Computed values

Compound; Theory; Result
O/Ir(111) system at an applied strain of +3%; BEEF-vdW (Quantum ESPRESSO); "oxygen adsorption energy (θ = 1/4 ML) -1.58 eV; work function at 1/4 ML relative to the clean surface 0.25 eV; vertical vibrational frequency of oxygen at a coverage of 1/4 monolayer 375 1/cm"
O/Co(0001) system at an applied strain of +2%; the mean of r²SCAN and BEEF-vdW; "oxygen adsorption energy (θ = 1/4 ML) -2.68 eV; oxygen adsorption energy for the coverage step from 1/4 to 1/2 ML -1.86 eV; adsorption energy of oxygen on increasing the coverage from 1/2 to 1 ML -1.03 eV; vertical vibrational frequency of oxygen at a coverage of 1/4 monolayer 478 1/cm; energy change on swapping the surface and subsurface layers under oxygen 0.00 eV per atom"
O/Be(0001) system at an applied strain of -1.5%; r²SCAN (our DFT code, free layers: 2, layers: 4); "oxygen adsorption energy (θ = 1/4 ML) -3.84 eV; oxygen adsorption energy for the coverage step from 1/4 to 1/2 ML -3.63 eV; adsorption energy of oxygen on increasing the coverage from 1/2 to 1 ML -1.02 eV; work function at 1/4 ML relative to the clean surface 0.01 eV"